DFT results

[LDA] Zn4PbSeTe4 (R3m, No. 160) (remark: doubtful: the gap is so narrow that the bands may be inverted): hole mass (harmonic mean over directions) = 0.314 m_e
[PBE] In2YN3 (P-3m1, No. 164) (remark: doubtful): hole mass (harmonic mean over directions) = 0.644 m_e
[PBE] cubic strontium dichloride, -1% biaxial strain in the (001) plane: hole mass (harmonic mean over directions) = 1.080 m_e, energy relative to the unstrained cell = 1.389 meV/atom, mean in-plane stress, positive in tension = -0.775 GPa
[PBE+D3(BJ)] PtTiS4 (P2/m, No. 10) (remark: doubtful: the gap is so narrow that the bands may be inverted): hole mass (harmonic mean over directions) = 0.428 m_e
[vdW-DF-C09] open-framework elemental silicon (Si24), -2.4% uniaxial strain along [010]: hole mass (harmonic mean over directions) = 0.294 m_e; vs experimental value: unstrained Si (diamond, Fd-3m): hole mass 0.52 m_e (300 K)
[PBEsol+U] Pb3Ti2SnO9 (P4/mmm) (remark: doubtful): hole mass (harmonic mean over directions) = 0.477 m_e
[GLLB-SC] ZrHfS2Se2 (P3m1, No. 156), +2.4% biaxial strain in the (0001) plane: hole mass (harmonic mean over directions) = 0.626 m_e
[LDA] SnK2GeO4 (C2, No. 5): hole mass (harmonic mean over directions) = 2.781 m_e